At the r2SCAN meta-GGA level, tetragonal YSi3 (I4/mmm) shows a formation energy of -0.3 eV/atom. According to r2SCAN meta-GGA, monoclinic Na3Sc2TiS6 (C2/m) has a formation energy of -1.9 eV/atom. According to r2SCAN meta-GGA, monoclinic VFe3Co (P2_1/m) has a formation energy of -0.1 eV/atom. At the r²SCAN+rVV10 level, monoclinic NaCuCrTe3 (P2_1/m) shows a formation energy of -0.5 eV/atom. According to r2SCAN meta-GGA, hexagonal Y10Al3Sb3 (P-62m) has a formation energy of -0.8 eV/atom. According to r2SCAN meta-GGA, cubic HfTaZn4 (F-43m) has a formation energy of -0.2 eV/atom. At the r2SCAN meta-GGA level, tetragonal Ca2Au3Zn4In (P-4m2) shows a formation energy of -0.5 eV/atom. According to r2SCAN meta-GGA, cubic MgZnIn (F-43m) has a formation energy of -0.1 eV/atom. At the r²SCAN+rVV10 level, rhombohedral Sb16S3 (R-3m) shows a formation energy of 0.0 eV/atom. At the r2SCAN meta-GGA level, hexagonal Sr2PdZn2P3 (P6_3/mmc) shows a formation energy of -0.9 eV/atom. According to r2SCAN meta-GGA, orthorhombic CaSbS3 (Pnma) has a formation energy of -1.0 eV/atom. According to r2SCAN meta-GGA, monoclinic Sr2Mg3Si4 (C2/m) has a formation energy of -0.4 eV/atom.